Computed values

ordered SrMgSi0.5Ge0.5 in Pmc2_1, No. 26, using the Ba2Mg2SiGe cell parameters
functional: B3LYP
strong-absorption onset (α = 10 μm⁻¹): 1.855 eV
spectral reflectance at 589 nm: 48.91 %
RI at 589 nm: 5.367
imaginary refractive index (589 nm): 1.219
RI at 193 nm: 0.872
imaginary refractive index (193 nm): 1.933

SbOI in P4/nmm
functional: r2SCAN+D3(BJ)
strong-absorption onset (α = 10 μm⁻¹): 2.516 eV
spectral reflectance at 589 nm: 30.38 %
RI at 589 nm: 3.456
imaginary refractive index (589 nm): 0.024
RI at 193 nm: 1.129
imaginary refractive index (193 nm): 1.981

Al2SSeTe in P1, No. 1, P1 ordering, 62% unlike pairs
functional: r2SCAN
strong-absorption onset (α = 10 μm⁻¹): 3.545 eV
spectral reflectance at 589 nm: 20.19 %
RI at 589 nm: 2.632
imaginary refractive index (589 nm): 0.000
RI at 193 nm: 2.169
imaginary refractive index (193 nm): 2.061

In2O6Pb3 in I4/mmm, No. 139
functional: HSE06
strong-absorption onset (α = 10 μm⁻¹): 3.002 eV
spectral reflectance at 589 nm: 18.80 %
RI at 589 nm: 2.531
imaginary refractive index (589 nm): 0.000
RI at 193 nm: 1.950
imaginary refractive index (193 nm): 1.259

rhombohedral S in R-3, -2.25% biaxial strain in the (11-20) plane
functional: r2SCAN+rVV10
strong-absorption onset (α = 10 μm⁻¹): 3.067 eV
spectral reflectance at 589 nm: 22.90 %
RI at 589 nm: 2.835
imaginary refractive index (589 nm): 0.006
RI at 193 nm: 1.472
imaginary refractive index (193 nm): 1.302
measured: unstrained S (α, orthorhombic, Fddd): refractive index 2.0377 (at 589 nm, orthorhombic)

ordered In0.8Al0.2P0.8Sb0.2 in Imm2, No. 44, (001)-plane biaxial strain: -3%
functional: HSE06
strong-absorption onset (α = 10 μm⁻¹): 2.719 eV
spectral reflectance at 589 nm: 29.61 %
RI at 589 nm: 3.370
RI at 193 nm: 1.518
imaginary refractive index (193 nm): 2.728

BaSrAgSb in F-43m
functional: LDA
strong-absorption onset (α = 10 μm⁻¹): 0.611 eV
spectral reflectance at 589 nm: 48.37 %
RI at 589 nm: 4.392
imaginary refractive index (589 nm): 2.226
RI at 193 nm: 0.834
imaginary refractive index (193 nm): 1.420

AgH2OCl in Pmma, -2% biaxial strain in the (001) plane
functional: PBEsol
strong-absorption onset (α = 10 μm⁻¹): 3.815 eV
spectral reflectance at 589 nm: 12.09 %
RI at 589 nm: 2.066
imaginary refractive index (589 nm): 0.015
RI at 193 nm: 1.944
imaginary refractive index (193 nm): 0.730

Ni2In-type strontium fluoride
functional: r2SCAN
strong-absorption onset (α = 10 μm⁻¹): 8.348 eV
spectral reflectance at 589 nm: 4.743 %
RI at 589 nm: 1.557
imaginary refractive index (589 nm): 0.000
RI at 193 nm: 1.690
imaginary refractive index (193 nm): 0.000
measured: SrF2 (8-coordinated Sr): refractive index 1.435 (at 589 nm)

Br5ClRb2Zr in I4mm, No. 107
functional: LAK
strong-absorption onset (α = 10 μm⁻¹): 3.641 eV
spectral reflectance at 589 nm: 10.32 %
RI at 589 nm: 1.946
imaginary refractive index (589 nm): 0.000
RI at 193 nm: 2.010
imaginary refractive index (193 nm): 0.701

BCuSSe in Cc, No. 9
functional: mBJ
strong-absorption onset (α = 10 μm⁻¹): 3.045 eV
spectral reflectance at 589 nm: 25.15 %
RI at 589 nm: 3.012
imaginary refractive index (589 nm): 0.001
RI at 193 nm: 2.733
imaginary refractive index (193 nm): 1.288

magnesium selenide (MgSe) in I-43m, No. 217
functional: PBEsol
strong-absorption onset (α = 10 μm⁻¹): 3.891 eV
spectral reflectance at 589 nm: 13.89 %
RI at 589 nm: 2.189
imaginary refractive index (589 nm): 0.000
RI at 193 nm: 2.152
imaginary refractive index (193 nm): 1.802
measured: MgSe (phase not stated): refractive index 2.48 (at 589 nm)

ordered Ba0.5Sr0.5TlI3 in R3, No. 146, uniaxially strained by +1.5% along [0001]
functional: PBE0
strong-absorption onset (α = 10 μm⁻¹): 5.176 eV
spectral reflectance at 589 nm: 10.01 %
RI at 589 nm: 1.926
imaginary refractive index (589 nm): 0.000
RI at 193 nm: 2.250
imaginary refractive index (193 nm): 1.470

HgPb3SSe3 in Pm, No. 6
functional: PBEsol
strong-absorption onset (α = 10 μm⁻¹): 1.530 eV
spectral reflectance at 589 nm: 40.95 %
RI at 589 nm: 4.063
imaginary refractive index (589 nm): 1.374
RI at 193 nm: 1.283
imaginary refractive index (193 nm): 1.594

C2InKO6 in R-3, No. 148
functional: HSE06
strong-absorption onset (α = 10 μm⁻¹): 6.519 eV
spectral reflectance at 589 nm: 5.362 %
RI at 589 nm: 1.603
imaginary refractive index (589 nm): 0.000
RI at 193 nm: 2.005
imaginary refractive index (193 nm): 0.057

F2O3Te2 in P-1, No. 2
functional: HSE06+D3(BJ)
strong-absorption onset (α = 10 μm⁻¹): 4.970 eV
spectral reflectance at 589 nm: 11.71 %
RI at 589 nm: 2.041
imaginary refractive index (589 nm): 0.000
RI at 193 nm: 2.187
imaginary refractive index (193 nm): 1.124

B20 iron monosilicide, (110)-plane biaxial strain: -4.5%
functional: mBJ
strong-absorption onset (α = 10 μm⁻¹): 0.903 eV
spectral reflectance at 589 nm: 49.74 %
RI at 589 nm: 4.748
imaginary refractive index (589 nm): 2.179
RI at 193 nm: 2.912
imaginary refractive index (193 nm): 2.230

Au2HgSiSSe3 in Cm
functional: r2SCAN
strong-absorption onset (α = 10 μm⁻¹): 2.132 eV
spectral reflectance at 589 nm: 32.95 %
RI at 589 nm: 3.642
imaginary refractive index (589 nm): 0.427
RI at 193 nm: 1.840
imaginary refractive index (193 nm): 1.696

gamma-tellurium dioxide in P2_12_12_1, No. 19, uniaxial [001] strain of +2%, laterally clamped
functional: PBEsol
strong-absorption onset (α = 10 μm⁻¹): 3.272 eV
spectral reflectance at 589 nm: 19.82 %
RI at 589 nm: 2.605
imaginary refractive index (589 nm): 0.000
RI at 193 nm: 1.984
imaginary refractive index (193 nm): 1.647
measured: unstrained TeO2 (phase not stated): refractive index 2.26 (single crystal, at 630 nm, anomalous Bragg diffraction geometry)

Cl4I2Na2Sn in I4/mmm, No. 139
functional: evGW0@r2SCAN
strong-absorption onset (α = 10 μm⁻¹): 5.312 eV
spectral reflectance at 589 nm: 7.679 %
RI at 589 nm: 1.767
imaginary refractive index (589 nm): 0.000
RI at 193 nm: 1.901
imaginary refractive index (193 nm): 0.088

Bi2N2OSTh4 in C222, No. 21
functional: HSE06
strong-absorption onset (α = 10 μm⁻¹): 1.189 eV
spectral reflectance at 589 nm: 37.23 %
RI at 589 nm: 3.925
imaginary refractive index (589 nm): 0.868
RI at 193 nm: 1.540
imaginary refractive index (193 nm): 1.771

CaCdMo2O8 in I-4, No. 82
functional: r2SCAN50
strong-absorption onset (α = 10 μm⁻¹): 8.181 eV
spectral reflectance at 589 nm: 9.578 %
RI at 589 nm: 1.896
imaginary refractive index (589 nm): 0.000
RI at 193 nm: 2.166
imaginary refractive index (193 nm): 0.000

AlLaSe2 in Cm, No. 8
functional: r2SCAN0
strong-absorption onset (α = 10 μm⁻¹): 2.554 eV
spectral reflectance at 589 nm: 31.74 %
RI at 589 nm: 3.579
imaginary refractive index (589 nm): 0.074
RI at 193 nm: 2.575
imaginary refractive index (193 nm): 2.044

copper zinc silicon sulfide (Cu2ZnSiS4) in Pmn2_1, No. 31, uniaxially strained by +0.75% along [001]
functional: PBEsol
strong-absorption onset (α = 10 μm⁻¹): 2.815 eV
spectral reflectance at 589 nm: 27.43 %
RI at 589 nm: 3.195
imaginary refractive index (589 nm): 0.113
RI at 193 nm: 2.441
imaginary refractive index (193 nm): 1.894